Crystal, Space group, System, Theory, Remark, Result
Hf2TaTiO8, C222, -, DFT-PBEsol, -, calculated band gap 0.00 eV
Nb3CN2, P-6m2, -, DFT-r2SCAN, -, lattice constant a 2.986 Å; lattice constant c 17.20 Å
Mg6CrNiO8, P4/mmm, -, DFT (LDA), -, density of states within about 0.4 eV of the Fermi level 0.159 states/eV per atom; spin polarisation near the Fermi level -19.33 %; largest spin moment on one atom 3.254 μB
Y6GeTe3Se2, C2/m, "(010) surface, 12.4 Å thick film", DFT-r2SCAN, -, surface energy 0.82 J/m2
Hf2Ti2SnS10, -, two-dimensional structure, DFT-HSE06, -, ionization energy 6.91 eV
PtAg3, -, "slab model of the (11-20) surface, slab thickness ca. 8 Å, Miller indices {110} in the underlying cubic lattice, Mg substitution at the outermost Ag positions", HSEsol, -, work function 3.61 eV
Fe3Co2Ni, P4mm, "(110) surface, 5.2 Å thick film", DFT-PBEsol, -, work function 4.79 eV
Rh2Cu5, C2/c, -, DFT-r2SCAN, -, shortest distance between two atoms 2.494 Å
ScHf2B6, P-31m, "Zr substituting for Hf, 1 in 12", DFT (LDA), doubtful: it includes the strain energy of another functional's geometry, substitution energy 0.09 eV
Mn2FePtNi6Pd2, P1, -, DFT-r2SCAN, -, density of states within about 0.4 eV of the Fermi level 0.532 states/eV per atom; spin polarisation near the Fermi level -42.51 %; largest spin moment on one atom 3.849 μB; energy of mixing from Mn2FePtNi8 and Mn2FePtPd8 in the Cm structure 32.83 meV/atom
FePt5, P-62m, -, r2SCAN+rVV10, -, volume 14.8 Å³/atom
SrIrSi, P2_13, -, DFT-PBEsol, -, volume 22.3 Å³/atom
Bi3SbTe6, P2_1/m, "(010) surface, 8.6 Å thick film", DFT-r2SCAN, -, electron affinity 4.02 eV
Y2BiO2, I4/mmm, "Bi-site Ga, 1 in every 5 substituted", DFT-PBEsol, -, substitution energy 1.50 eV
CaMgPd, -, "slab model of the (100) surface, thickness: approx. 14 Å", DFT-r2SCAN, -, calculated band gap 0.00 eV
Cr3Si-type Ti3Pt, -, "Pt-site Zn, 1 in every 8 substituted", DFT-r2SCAN, -, substitution energy 2.16 eV